DFT results

At the PBE level, Ta on the Ir site in calcium iridate (space group Cmcm) (1 out of 6) (remark: doubtful) shows a total spin moment per cell of 1.959 μ_B.
According to PBEsol, Cd substituting for Rh in Rh (space group Fm-3m) (1 in 27) has a ΔE_sub of 0.73 eV.